Simulation summary

a-InGaZnO4 (cooling rate 270 K/ps), In atom (neighbours O at 2.09, 2.16, 2.21, 2.24 and 2.25 Å; H at 1.97 Å; nearest metal In at 3.19 Å; 1.97 Å from the defect) at an O vacancy holding one H (charge 0; as H on metal; the missing O was bonded to 2 In and 1 Ga; nearest metals In at 2.0 Å, Zn at 2.2 Å, Zn at 2.6 Å, Zn at 2.7 Å and Ga at 2.9 Å)
functional: LAK on r²SCAN geometries
remark: a learned potential made the glass; it may ionize in a larger cell
s-channel spin population in the atom's projector augmented-wave sphere: 0.001 electrons
p contribution to the atom's net spin in its projector augmented-wave (PAW) sphere: 0.003 electrons
local d spin magnetization in the PAW sphere: 0.002 electrons

gas-phase dissociation CF3CF=CH2⁺ → CF3CCH2⁺ + F, parent molecule: 2,3,3,3-tetrafluoropropene
functional: ωB97M-V//ωB97X-D3(BJ)
remark: not checked against measurements
ΔE_diss(0 K): 3.80 eV

wurtzite AlN alloyed with Ca at 4.17% of the metal sites and O at 4.17% of the non-metal sites, stress-free, one quasi-random Al46Ca2N46O2 cell
functional: r²SCAN+rVV10
mean Born effective charge of oxygen at right angles to the c axis: -2.18 e
average Born effective charge of O along the c axis: -2.46 e

sphalerite-type ZnS(110) with a 2:1 mix of molecular and dissociated (SH + H) H2S, totaling one molecule per surface Zn, band of the S-H stretch of SH2 bonded to Zn (the 6th highest in wavenumber of 6 such; one mode per cell), 1.2 nm² cell
functional: r²SCAN+rVV10
harmonic frequency ω: 2093 1/cm
fundamental frequency in the Morse oscillator model: 1879 1/cm
ω_harm (D in place of H): 1506 1/cm